DFT results

r2SCAN gives Nb4WO13 (space group P1) an enthalpy of formation of -2.7 eV/atom.